DFT results

With B3LYP-D4/C-PCM with no outer waters, we obtain for the dication [Ga(C7H5O2)(H2O)5]²⁺ in water (octahedral, singlet, ligand bound by 1 carboxyl O; ligand, in any protonation state: benzoate) a Ga–O(carboxyl) bond length of 1.923 Å, a minimum Ga–O(H2O) bond distance of 1.979 Å and a longest Ga–O(H2O) bond of 2.031 Å. With RPBE//r²SCAN+rVV10, we obtain for the removal of one surface atom as NF3(g) on F adsorbed on clean TiN(100), coverage 11.2 nm⁻² (0.71 nm² surface cell) (remark: not checked against measurements; an upper bound; the slab may be too thin) an energy cost of removal at the easiest site found, with any ligands abstracted from the surface of 11.26 eV.